Computed values

Ga-Zn-O in the amorphous phase (Ga:Zn at. ratio 2:1), O vacancy (charge +1; the missing O was bonded to 2 Ga and 1 Zn; nearest metals Zn at 1.9 Å, Ga at 2.1 Å, Ga at 2.3 Å, Ga at 3.5 Å and Zn at 3.8 Å) by LAK on r2SCAN geometries (remark: not checked against measurements; a learned potential made the glass; this form is never the stable one in HSE06) -> rms EPR linewidth ΔB_rms (whole pattern, In, Ga and H hyperfine structure) 61.0 mT, rms width of the whole ESR spectrum from In, Ga and H hyperfine coupling with the dominant nucleus omitted 2.6 mT, participation ratio (PR) of the spin density as a fraction of a roughly 170-atom cell 0.043
amorphous mixed oxide of indium, gallium and zinc in the atomic proportions 5:1:3, O vacancy (charge +1; the missing O was bonded to 4 In; nearest metals In at 2.0 Å, In at 2.4 Å, In at 2.6 Å, In at 2.6 Å and Zn at 3.3 Å) by LAK on r2SCAN geometries (remark: not checked against measurements; a learned potential made the glass; it may ionize in a larger cell) -> rms EPR linewidth ΔB_rms (whole pattern, In, Ga and H hyperfine structure) 388.1 mT, rms width of the whole ESR spectrum from In, Ga and H hyperfine coupling with the dominant nucleus omitted 20.8 mT, participation ratio (PR) of the spin density as a fraction of a roughly 170-atom cell 0.042
Ga-Zn-O in the amorphous phase (Ga:Zn at. ratio 5:1), O vacancy holding one H (charge 0; as H on metal; the missing O was bonded to 3 Ga; nearest metals Ga at 1.7 Å, Ga at 1.8 Å, Ga at 2.0 Å, Ga at 3.2 Å and Ga at 3.5 Å) by r²SCAN (remark: not checked against measurements; a learned potential made the glass; this form is never the stable one in HSE06) -> rms EPR linewidth ΔB_rms (whole pattern, In, Ga and H hyperfine structure) 97.2 mT, rms width of the whole ESR spectrum from In, Ga and H hyperfine coupling with the dominant nucleus omitted 24.6 mT, participation ratio (PR) of the spin density as a fraction of a roughly 170-atom cell 0.040
In-Ga-O in the amorphous phase (In:Ga at. ratio 3:1), O vacancy (charge +1; the missing O was bonded to 2 In and 1 Ga; nearest metals Ga at 1.8 Å, In at 2.5 Å, In at 2.6 Å, Ga at 2.9 Å and In at 3.6 Å) by HSE06 on r2SCAN geometries (remark: not checked against measurements; a learned potential made the glass; it may ionize in a larger cell; this form is never the stable one in HSE06) -> rms EPR linewidth ΔB_rms (whole pattern, In, Ga and H hyperfine structure) 92.5 mT, rms width of the whole ESR spectrum from In, Ga and H hyperfine coupling with the dominant nucleus omitted 18.9 mT, participation ratio (PR) of the spin density as a fraction of a roughly 180-atom cell 0.028
Ga-Zn-O in the amorphous phase (Ga:Zn at. ratio 1:1), O vacancy holding one H (charge 0; as H on metal; the missing O was bonded to 1 Ga and 3 Zn; nearest metals Zn at 1.7 Å, Zn at 2.0 Å, Ga at 2.2 Å, Zn at 2.3 Å and Ga at 3.3 Å) by HSE06 on r2SCAN geometries (remark: not checked against measurements; a learned potential made the glass; this form is never the stable one in HSE06) -> rms EPR linewidth ΔB_rms (whole pattern, In, Ga and H hyperfine structure) 84.2 mT, rms width of the whole ESR spectrum from In, Ga and H hyperfine coupling with the dominant nucleus omitted 0.7 mT, participation ratio (PR) of the spin density as a fraction of a roughly 160-atom cell 0.035
In-Zn-O in the amorphous phase (In:Zn at. ratio 1:2), interstitial H (charge 0; as H on metal; nearest metals Zn at 1.7 Å, In at 2.2 Å, Zn at 2.3 Å, Zn at 2.7 Å and In at 3.2 Å) by LAK on r2SCAN geometries (remark: not checked against measurements; a learned potential made the glass; the structure isn't a minimum in HSE06; this form is never the stable one in HSE06) -> rms EPR linewidth ΔB_rms (whole pattern, In, Ga and H hyperfine structure) 20.3 mT, rms width of the whole ESR spectrum from In, Ga and H hyperfine coupling with the dominant nucleus omitted 15.0 mT, participation ratio (PR) of the spin density as a fraction of a roughly 160-atom cell 0.061
amorphous InGaZnO4 (a-InGaZnO4), O vacancy (charge +1; the missing O was bonded to 2 In and 1 Ga; nearest metals In at 1.7 Å, Ga at 1.9 Å, In at 2.3 Å, Ga at 3.7 Å and Ga at 3.7 Å) by HSE06 on r2SCAN geometries (remark: not checked against measurements; a learned potential made the glass; this form is never the stable one in HSE06) -> rms EPR linewidth ΔB_rms (whole pattern, In, Ga and H hyperfine structure) 118.5 mT, rms width of the whole ESR spectrum from In, Ga and H hyperfine coupling with the dominant nucleus omitted 33.3 mT, participation ratio (PR) of the spin density as a fraction of a roughly 170-atom cell 0.057
amorphous In-Zn oxide (In:Zn = 1:3), O vacancy (charge +1; the missing O was bonded to 2 In and 2 Zn; nearest metals In at 2.0 Å, Zn at 2.4 Å, In at 2.5 Å, Zn at 2.7 Å and Zn at 2.8 Å) by HSE06 on r2SCAN geometries (remark: not checked against measurements; a learned potential made the glass; it may ionize in a larger cell; this form is never the stable one in HSE06) -> rms EPR linewidth ΔB_rms (whole pattern, In, Ga and H hyperfine structure) 223.3 mT, rms width of the whole ESR spectrum from In, Ga and H hyperfine coupling with the dominant nucleus omitted 27.8 mT, participation ratio (PR) of the spin density as a fraction of a roughly 150-atom cell 0.071
In-Zn-O in the amorphous phase (In:Zn at. ratio 5:1), interstitial H (charge 0; as H on metal; nearest metals Zn at 1.9 Å, Zn at 2.8 Å, Zn at 3.0 Å, In at 3.0 Å and In at 3.1 Å) by HSE06 on r2SCAN geometries (remark: not checked against measurements; a learned potential made the glass; this form is never the stable one in HSE06) -> rms EPR linewidth ΔB_rms (whole pattern, In, Ga and H hyperfine structure) 21.7 mT, rms width of the whole ESR spectrum from In, Ga and H hyperfine coupling with the dominant nucleus omitted 6.9 mT, participation ratio (PR) of the spin density as a fraction of a roughly 170-atom cell 0.021
amorphous mixed oxide of indium, gallium and zinc in the atomic proportions 2:1:2, O vacancy holding one H (charge 0; with one electron trapped on metals) by r²SCAN (remark: not checked against measurements; a learned potential made the glass; such forms are almost never the stable ones; most sites may ionize in a larger cell) -> mean overall electron spin resonance rms line width due to In, Ga and H hyperfine structure across 5 sites 354.3 mT, σ of the entire EPR pattern (In, Ga and H hfs), min of 5 sites 97.1 mT, rms width of the whole ESR spectrum from In, Ga and H hyperfine splittings (largest of 5 sites) 669.9 mT, site-to-site scatter (1σ, 5 sites) in the standard deviation of the entire EPR pattern arising from In, Ga and H hyperfine interactions 252.0 mT
Ga-Zn-O in the amorphous phase (Ga:Zn at. ratio 1:2), O vacancy (charge +1; the missing O was bonded to 1 Ga and 3 Zn; nearest metals Zn at 1.6 Å, Zn at 1.9 Å, Zn at 2.2 Å, Ga at 3.2 Å and Zn at 3.2 Å) by LAK on r2SCAN geometries (remark: not checked against measurements; a learned potential made the glass; this form is never the stable one in HSE06) -> rms EPR linewidth ΔB_rms (whole pattern, In, Ga and H hyperfine structure) 2.8 mT, rms width of the whole ESR spectrum from In, Ga and H hyperfine coupling with the dominant nucleus omitted 1.1 mT, participation ratio (PR) of the spin density as a fraction of a roughly 160-atom cell 0.064
amorphous mixed oxide of indium, gallium and zinc in the atomic proportions 2:3:1, O vacancy (charge +1; the missing O was bonded to 2 In and 2 Ga; nearest metals Ga at 1.9 Å, In at 2.0 Å, In at 2.6 Å, Ga at 2.7 Å and Zn at 3.0 Å) by r²SCAN (remark: not checked against measurements; a learned potential made the glass; this form is never the stable one in HSE06) -> rms EPR linewidth ΔB_rms (whole pattern, In, Ga and H hyperfine structure) 144.7 mT, rms width of the whole ESR spectrum from In, Ga and H hyperfine coupling with the dominant nucleus omitted 46.4 mT, participation ratio (PR) of the spin density as a fraction of a roughly 170-atom cell 0.050
amorphous mixed oxide of indium, gallium and zinc in the atomic proportions 1:3:2, O vacancy (charge +1; the missing O was bonded to 1 In, 1 Ga and 1 Zn; nearest metals Ga at 1.7 Å, Zn at 2.0 Å, In at 2.5 Å, Ga at 3.1 Å and In at 3.5 Å) by LAK on r2SCAN geometries (remark: not checked against measurements; a learned potential made the glass; this form is never the stable one in HSE06) -> rms EPR linewidth ΔB_rms (whole pattern, In, Ga and H hyperfine structure) 61.6 mT, rms width of the whole ESR spectrum from In, Ga and H hyperfine coupling with the dominant nucleus omitted 5.6 mT, participation ratio (PR) of the spin density as a fraction of a roughly 170-atom cell 0.044
amorphous In-Ga-Zn oxide (In:Ga:Zn = 3:2:1), O vacancy (charge +1) by LAK on r2SCAN geometries (remark: not checked against measurements; a learned potential made the glass; such forms are almost never the stable ones; most sites may ionize in a larger cell) -> mean overall electron spin resonance rms line width due to In, Ga and H hyperfine structure across 17 sites 192.2 mT, σ of the entire EPR pattern (In, Ga and H hfs), min of 17 sites 37.1 mT, rms width of the whole ESR spectrum from In, Ga and H hyperfine splittings (largest of 17 sites) 473.2 mT, site-to-site scatter (1σ, 17 sites) in the standard deviation of the entire EPR pattern arising from In, Ga and H hyperfine interactions 132.9 mT
amorphous mixed oxide of indium, gallium and zinc in the atomic proportions 3:1:2, interstitial H (charge 0; as H on metal; nearest metals Zn at 1.9 Å, In at 2.0 Å, Ga at 2.6 Å, In at 2.9 Å and Zn at 3.0 Å) by LAK on r2SCAN geometries (remark: not checked against measurements; a learned potential made the glass; the structure isn't a minimum in HSE06; this form is never the stable one in HSE06) -> rms EPR linewidth ΔB_rms (whole pattern, In, Ga and H hyperfine structure) 25.0 mT, rms width of the whole ESR spectrum from In, Ga and H hyperfine coupling with the dominant nucleus omitted 13.5 mT, participation ratio (PR) of the spin density as a fraction of a roughly 170-atom cell 0.067
amorphous mixed oxide of indium, gallium and zinc in the atomic proportions 3:1:1, O vacancy holding one H (charge 0; as H on metal; the missing O was bonded to 2 In, 1 Ga and 1 Zn; nearest metals In at 2.0 Å, In at 2.1 Å, In at 2.5 Å, Zn at 2.6 Å and Ga at 3.2 Å) by r²SCAN (remark: not checked against measurements; a learned potential made the glass; this form is never the stable one in HSE06) -> rms EPR linewidth ΔB_rms (whole pattern, In, Ga and H hyperfine structure) 283.6 mT, rms width of the whole ESR spectrum from In, Ga and H hyperfine coupling with the dominant nucleus omitted 136.6 mT, participation ratio (PR) of the spin density as a fraction of a roughly 170-atom cell 0.055
amorphous In-Ga-Zn oxide (In:Ga:Zn = 2:1:3), O vacancy (charge +1; the missing O was bonded to 2 In and 2 Zn; nearest metals In at 1.8 Å, Zn at 1.8 Å, Zn at 2.4 Å, In at 2.4 Å and Zn at 3.7 Å) by LAK on r2SCAN geometries (remark: not checked against measurements; a learned potential made the glass; it may ionize in a larger cell; this form is never the stable one in HSE06) -> rms EPR linewidth ΔB_rms (whole pattern, In, Ga and H hyperfine structure) 339.7 mT, rms width of the whole ESR spectrum from In, Ga and H hyperfine coupling with the dominant nucleus omitted 16.8 mT, participation ratio (PR) of the spin density as a fraction of a roughly 160-atom cell 0.048
amorphous mixed oxide of indium, gallium and zinc in the atomic proportions 2:1:1, O vacancy holding two H (charge +1; as two H on metals; the missing O was bonded to 1 In, 1 Ga and 1 Zn; nearest metals Zn at 1.7 Å, Ga at 2.0 Å, In at 2.3 Å, Ga at 2.8 Å and Zn at 3.6 Å) by r²SCAN (remark: not checked against measurements; a learned potential made the glass; the structure isn't a minimum in HSE06; this form is never the stable one in HSE06) -> rms EPR linewidth ΔB_rms (whole pattern, In, Ga and H hyperfine structure) 17.3 mT, rms width of the whole ESR spectrum from In, Ga and H hyperfine coupling with the dominant nucleus omitted 12.9 mT, participation ratio (PR) of the spin density as a fraction of a roughly 170-atom cell 0.056
amorphous mixed oxide of indium, gallium and zinc in the atomic proportions 1:3:6, interstitial H (charge 0; as H on metal; nearest metals Zn at 1.8 Å, Zn at 1.8 Å, Ga at 2.4 Å, Ga at 2.7 Å and Zn at 3.0 Å) by r²SCAN (remark: not checked against measurements; a learned potential made the glass; the structure isn't a minimum in HSE06; this form is never the stable one in HSE06) -> rms EPR linewidth ΔB_rms (whole pattern, In, Ga and H hyperfine structure) 15.0 mT, rms width of the whole ESR spectrum from In, Ga and H hyperfine coupling with the dominant nucleus omitted 1.6 mT, participation ratio (PR) of the spin density as a fraction of a roughly 150-atom cell 0.049
amorphous Ga2O3, O vacancy (charge +1; the missing O was bonded to 3 Ga; nearest metals Ga at 1.7 Å, Ga at 2.1 Å, Ga at 2.4 Å, Ga at 3.2 Å and Ga at 3.4 Å) by r²SCAN (remark: not checked against measurements; a learned potential made the glass; this form is never the stable one in HSE06) -> rms EPR linewidth ΔB_rms (whole pattern, In, Ga and H hyperfine structure) 145.1 mT, rms width of the whole ESR spectrum from In, Ga and H hyperfine coupling with the dominant nucleus omitted 8.6 mT, participation ratio (PR) of the spin density as a fraction of a roughly 180-atom cell 0.021
In-Ga-O in the amorphous phase (In:Ga at. ratio 1:1), O vacancy (charge +1; the missing O was bonded to 2 In and 1 Ga; nearest metals In at 2.0 Å, In at 3.0 Å, Ga at 3.1 Å, Ga at 3.2 Å and Ga at 3.3 Å) by HSE06 on r2SCAN geometries (remark: not checked against measurements; a learned potential made the glass; this form is never the stable one in HSE06) -> rms EPR linewidth ΔB_rms (whole pattern, In, Ga and H hyperfine structure) 787.4 mT, rms width of the whole ESR spectrum from In, Ga and H hyperfine coupling with the dominant nucleus omitted 16.3 mT, participation ratio (PR) of the spin density as a fraction of a roughly 180-atom cell 0.017
In-Ga-O in the amorphous phase (In:Ga at. ratio 1:5), O vacancy (charge +1; the missing O was bonded to 1 In and 2 Ga; nearest metals Ga at 2.1 Å, In at 2.1 Å, Ga at 2.6 Å, Ga at 2.9 Å and Ga at 3.4 Å) by HSE06 on r2SCAN geometries (remark: not checked against measurements; a learned potential made the glass; it may ionize in a larger cell; this form is never the stable one in HSE06) -> rms EPR linewidth ΔB_rms (whole pattern, In, Ga and H hyperfine structure) 330.7 mT, rms width of the whole ESR spectrum from In, Ga and H hyperfine coupling with the dominant nucleus omitted 30.6 mT, participation ratio (PR) of the spin density as a fraction of a roughly 180-atom cell 0.052
amorphous mixed oxide of indium, gallium and zinc in the atomic proportions 4:1:1, interstitial H (charge 0; as H on metal; nearest metals Zn at 2.0 Å, In at 2.2 Å, Zn at 2.6 Å, In at 2.8 Å and In at 3.1 Å) by LAK on r2SCAN geometries (remark: not checked against measurements; a learned potential made the glass; the structure isn't a minimum in HSE06; this form is never the stable one in HSE06) -> rms EPR linewidth ΔB_rms (whole pattern, In, Ga and H hyperfine structure) 35.4 mT, rms width of the whole ESR spectrum from In, Ga and H hyperfine coupling with the dominant nucleus omitted 20.5 mT, participation ratio (PR) of the spin density as a fraction of a roughly 170-atom cell 0.030
amorphous mixed oxide of indium, gallium and zinc in the atomic proportions 1:4:1, interstitial H (charge 0; as a hydroxyl; nearest metals Ga at 2.1 Å, Ga at 2.4 Å, Zn at 2.4 Å, Ga at 2.6 Å and Ga at 3.3 Å) by HSE06 on r2SCAN geometries (remark: not checked against measurements; a learned potential made the glass; it may ionize in a larger cell; this form is never the stable one in HSE06) -> rms EPR linewidth ΔB_rms (whole pattern, In, Ga and H hyperfine structure) 86.6 mT, rms width of the whole ESR spectrum from In, Ga and H hyperfine coupling with the dominant nucleus omitted 6.3 mT, participation ratio (PR) of the spin density as a fraction of a roughly 170-atom cell 0.028
Ga-Zn-O in the amorphous phase (Ga:Zn at. ratio 1:5), O vacancy (charge +1; the missing O was bonded to 4 Zn; nearest metals Zn at 1.7 Å, Zn at 1.9 Å, Zn at 2.1 Å, Zn at 2.5 Å and Zn at 3.4 Å) by HSE06 on r2SCAN geometries (remark: not checked against measurements; a learned potential made the glass; this form is never the stable one in HSE06) -> rms EPR linewidth ΔB_rms (whole pattern, In, Ga and H hyperfine structure) 0.2 mT, rms width of the whole ESR spectrum from In, Ga and H hyperfine coupling with the dominant nucleus omitted 0.1 mT, participation ratio (PR) of the spin density as a fraction of a roughly 150-atom cell 0.061
amorphous mixed oxide of indium, gallium and zinc in the atomic proportions 1:2:1, O vacancy holding one H (charge 0; as H on metal; the missing O was bonded to 1 In and 2 Ga; nearest metals In at 1.5 Å, Ga at 1.8 Å, Zn at 2.3 Å, Ga at 2.8 Å and Zn at 3.7 Å) by r²SCAN (remark: not checked against measurements; a learned potential made the glass; this form is never the stable one in HSE06) -> rms EPR linewidth ΔB_rms (whole pattern, In, Ga and H hyperfine structure) 309.3 mT, rms width of the whole ESR spectrum from In, Ga and H hyperfine coupling with the dominant nucleus omitted 18.8 mT, participation ratio (PR) of the spin density as a fraction of a roughly 170-atom cell 0.051
amorphous mixed oxide of indium, gallium and zinc in the atomic proportions 2:2:1, interstitial H (charge 0; as H on metal; nearest metals Zn at 2.0 Å, Zn at 2.1 Å, Ga at 2.8 Å, Zn at 2.9 Å and Ga at 3.0 Å) by r²SCAN (remark: not checked against measurements; a learned potential made the glass; this form is never the stable one in HSE06) -> rms EPR linewidth ΔB_rms (whole pattern, In, Ga and H hyperfine structure) 21.0 mT, rms width of the whole ESR spectrum from In, Ga and H hyperfine coupling with the dominant nucleus omitted 1.7 mT, participation ratio (PR) of the spin density as a fraction of a roughly 170-atom cell 0.024